First-principles data

formula & case & method & remark & anion vertical detachment energy (the anion is in loosely held pieces) [eV] \\
\hline
gaseous PGMEA & name: 1-methoxy-2-propyl acetate & PBE0-D3(BJ)//ωB97X-D3(BJ) & not checked against measurements; not a one-electron transition, so may not be a spectrum's first strong band; the ion is at best metastable & 3.60 \\